Task: estimate the r²SCAN+rVV10 result for C2H10MgN8O4 [P21/c].
Answer: elastic stiffness constant C11 44.8 GPa, elastic stiffness constant C12 41.9 GPa, elastic stiffness constant C13 16.9 GPa, elastic stiffness constant C22 91.1 GPa, elastic stiffness constant C23 26.7 GPa and elastic stiffness constant C33 36.5 GPa

Task: estimate the r²SCAN+rVV10 result for TiCuPS5 [P-1].
Answer: elastic stiffness constant C44 8.3 GPa, elastic stiffness constant C55 21.3 GPa, elastic stiffness constant C66 5.4 GPa, elastic stiffness constant C14 1.8 GPa, elastic stiffness constant C15 0.1 GPa and elastic stiffness constant C16 0.5 GPa

Task: estimate the r²SCAN+rVV10 result for C3H5N4NaO6 [P21/c].
Answer: elastic stiffness constant C46 5.0 GPa

Q: What does r²SCAN+rVV10 give for C13H14N2O3S [P-1]?
A: The elastic stiffness constant C11 is 33.9 GPa, the elastic stiffness constant C12 is 12.8 GPa, the elastic stiffness constant C13 is 10.5 GPa, the elastic stiffness constant C22 is 19.5 GPa, the elastic stiffness constant C23 is 8.1 GPa and the elastic stiffness constant C33 is 22.0 GPa.

Q: What does r2SCAN meta-GGA give for Al3CuBa [I4mm]?
A: The elastic stiffness constant C11 is 117 GPa, the elastic stiffness constant C12 is 15.1 GPa, the elastic stiffness constant C13 is 44.8 GPa, the elastic stiffness constant C33 is 78.7 GPa, the elastic stiffness constant C44 is 54.4 GPa and the elastic stiffness constant C66 is 32.5 GPa.

Task: estimate the r2SCAN meta-GGA result for Cu4AuAl [C2/m].
Answer: elastic stiffness constant C44 40.2 GPa, elastic stiffness constant C55 40.2 GPa, elastic stiffness constant C66 50.3 GPa, elastic stiffness constant C15 26.4 GPa, elastic stiffness constant C25 -31.2 GPa and elastic stiffness constant C35 6.8 GPa

Task: estimate the r2SCAN meta-GGA result for Bi2YbO4Cl [P4/mmm].
Answer: elastic stiffness constant C11 182 GPa, elastic stiffness constant C12 99.1 GPa, elastic stiffness constant C13 32.3 GPa, elastic stiffness constant C33 91.9 GPa, elastic stiffness constant C44 25.3 GPa and elastic stiffness constant C66 94.0 GPa

Task: estimate the r²SCAN+rVV10 result for C12H8Cl2FeN4 [P21/c].
Answer: elastic stiffness constant C44 8.8 GPa, elastic stiffness constant C55 0.9 GPa, elastic stiffness constant C66 3.3 GPa, elastic stiffness constant C15 0.7 GPa, elastic stiffness constant C25 -0.1 GPa and elastic stiffness constant C35 2.7 GPa

Q: What does r²SCAN+rVV10 give for Ba4As [Cm]?
A: The elastic stiffness constant C11 is 28.6 GPa, the elastic stiffness constant C12 is 7.0 GPa, the elastic stiffness constant C13 is 4.5 GPa, the elastic stiffness constant C22 is 47.9 GPa, the elastic stiffness constant C23 is 6.0 GPa and the elastic stiffness constant C33 is 30.9 GPa.

Q: What does r²SCAN+U give for VFeO3 [P21/c]?
A: The elastic stiffness constant C11 is 232 GPa, the elastic stiffness constant C12 is 110 GPa, the elastic stiffness constant C13 is 129 GPa, the elastic stiffness constant C22 is 270 GPa, the elastic stiffness constant C23 is 120 GPa and the elastic stiffness constant C33 is 289 GPa.

Q: What does r2SCAN meta-GGA give for Ta3W2Mo [P4/mmm]?
A: The elastic stiffness constant C11 is 379 GPa, the elastic stiffness constant C12 is 187 GPa, the elastic stiffness constant C13 is 187 GPa, the elastic stiffness constant C33 is 379 GPa, the elastic stiffness constant C44 is 61.9 GPa and the elastic stiffness constant C66 is 63.5 GPa.

Task: estimate the r²SCAN+rVV10 result for Zn2AgRhBa4 [P-6m2].
Answer: elastic stiffness constant C11 37.4 GPa, elastic stiffness constant C12 23.6 GPa, elastic stiffness constant C13 8.3 GPa, elastic stiffness constant C33 23.1 GPa and elastic stiffness constant C44 2.5 GPa

Task: estimate the r2SCAN meta-GGA result for Mo2Zr2C3 [C2/m].
Answer: elastic stiffness constant C44 130 GPa, elastic stiffness constant C55 75.2 GPa, elastic stiffness constant C66 173 GPa, elastic stiffness constant C15 41.1 GPa, elastic stiffness constant C25 -14.6 GPa and elastic stiffness constant C35 48.3 GPa

Q: What does r2SCAN meta-GGA give for Cu2Pt7Ba3 [R-3m]?
A: The elastic stiffness constant C11 is 195 GPa, the elastic stiffness constant C12 is 97.2 GPa, the elastic stiffness constant C13 is 86.2 GPa, the elastic stiffness constant C33 is 191 GPa, the elastic stiffness constant C44 is 43.0 GPa and the elastic stiffness constant C14 is 3.9 GPa.

Task: estimate the r2SCAN meta-GGA result for Ni2Pt6Ga [C2/m].
Answer: elastic stiffness constant C46 11.1 GPa

Task: estimate the r²SCAN+U result for SrFeC2O6 [P-1].
Answer: elastic stiffness constant C44 30.6 GPa, elastic stiffness constant C55 31.4 GPa, elastic stiffness constant C66 42.6 GPa, elastic stiffness constant C14 -23.4 GPa, elastic stiffness constant C15 17.6 GPa and elastic stiffness constant C16 -6.1 GPa

Q: What does r2SCAN meta-GGA give for Zn2Ag3Mg [P4/mmm]?
A: The elastic stiffness constant C11 is 105 GPa, the elastic stiffness constant C12 is 87.9 GPa, the elastic stiffness constant C13 is 81.0 GPa, the elastic stiffness constant C33 is 109 GPa, the elastic stiffness constant C44 is 59.5 GPa and the elastic stiffness constant C66 is 61.9 GPa.

Task: estimate the r2SCAN meta-GGA result for Sn2IrCoTa2 [Pm].
Answer: elastic stiffness constant C46 -3.0 GPa

Task: estimate the r2SCAN meta-GGA result for Sr2La2In3 [R-3m].
Answer: elastic stiffness constant C11 55.4 GPa, elastic stiffness constant C12 32.6 GPa, elastic stiffness constant C13 18.1 GPa, elastic stiffness constant C33 44.7 GPa, elastic stiffness constant C44 14.4 GPa and elastic stiffness constant C14 -7.5 GPa

Q: What does r2SCAN meta-GGA give for Al3Ga2Zn3 [Immm]?
A: The elastic stiffness constant C44 is 11.3 GPa, the elastic stiffness constant C55 is 10.7 GPa and the elastic stiffness constant C66 is 15.1 GPa.

Task: estimate the r2SCAN meta-GGA result for yttrium oxyorthogermanate (Y2GeO5) [P21/c].
Answer: elastic stiffness constant C44 68.7 GPa, elastic stiffness constant C55 18.6 GPa, elastic stiffness constant C66 66.8 GPa, elastic stiffness constant C15 2.5 GPa, elastic stiffness constant C25 -1.8 GPa and elastic stiffness constant C35 -22.5 GPa

Q: What does r2SCAN meta-GGA give for PtRuFeNb [Pmmm]?
A: The elastic stiffness constant C11 is 378 GPa, the elastic stiffness constant C12 is 208 GPa, the elastic stiffness constant C13 is 176 GPa, the elastic stiffness constant C22 is 320 GPa, the elastic stiffness constant C23 is 176 GPa and the elastic stiffness constant C33 is 328 GPa.

Task: estimate the r2SCAN meta-GGA result for VWAs4 [Cm].
Answer: elastic stiffness constant C11 308 GPa, elastic stiffness constant C12 67.4 GPa, elastic stiffness constant C13 64.3 GPa, elastic stiffness constant C22 232 GPa, elastic stiffness constant C23 96.3 GPa and elastic stiffness constant C33 256 GPa

Q: What does r²SCAN+rVV10 give for Ba2TiS4 [Pnma]?
A: The elastic stiffness constant C11 is 90.4 GPa, the elastic stiffness constant C12 is 31.6 GPa, the elastic stiffness constant C13 is 31.0 GPa, the elastic stiffness constant C22 is 64.8 GPa, the elastic stiffness constant C23 is 16.1 GPa and the elastic stiffness constant C33 is 53.8 GPa.

Task: estimate the r2SCAN meta-GGA result for ordered PtGe0.5Si0.5 [P21/m].
Answer: elastic stiffness constant C11 261 GPa, elastic stiffness constant C12 136 GPa, elastic stiffness constant C13 119 GPa, elastic stiffness constant C22 240 GPa, elastic stiffness constant C23 133 GPa and elastic stiffness constant C33 249 GPa

Task: estimate the r²SCAN+rVV10 result for AgAlCl4 [I-4].
Answer: elastic stiffness constant C11 17.2 GPa, elastic stiffness constant C12 9.1 GPa, elastic stiffness constant C13 12.5 GPa, elastic stiffness constant C33 18.4 GPa, elastic stiffness constant C44 4.8 GPa and elastic stiffness constant C66 3.1 GPa

Q: What does r2SCAN meta-GGA give for La3B2N5 [P21/c]?
A: The elastic stiffness constant C46 is 0.1 GPa.

Task: estimate the r2SCAN meta-GGA result for UScS3 [Cmcm].
Answer: elastic stiffness constant C44 35.8 GPa, elastic stiffness constant C55 49.3 GPa and elastic stiffness constant C66 61.9 GPa

Task: estimate the r²SCAN+rVV10 result for Hg2Ge2As3P [C2].
Answer: elastic stiffness constant C11 108 GPa, elastic stiffness constant C12 51.6 GPa, elastic stiffness constant C13 37.2 GPa, elastic stiffness constant C22 98.1 GPa, elastic stiffness constant C23 52.8 GPa and elastic stiffness constant C33 112 GPa

Q: What does r2SCAN meta-GGA give for Ti11Ba4O26 [P1]?
A: The elastic stiffness constant C24 is 7.8 GPa, the elastic stiffness constant C25 is -0.3 GPa, the elastic stiffness constant C26 is 0.1 GPa, the elastic stiffness constant C34 is 9.2 GPa, the elastic stiffness constant C35 is 0.4 GPa and the elastic stiffness constant C36 is 0.2 GPa.

Q: What does r2SCAN meta-GGA give for AlFeY4 [C2/m]?
A: The elastic stiffness constant C46 is 4.6 GPa.

Q: What does r²SCAN+U give for WP3O9 [Cc]?
A: The elastic stiffness constant C44 is 37.8 GPa, the elastic stiffness constant C55 is 33.1 GPa, the elastic stiffness constant C66 is 41.7 GPa, the elastic stiffness constant C15 is -15.4 GPa, the elastic stiffness constant C25 is 7.5 GPa and the elastic stiffness constant C35 is 3.9 GPa.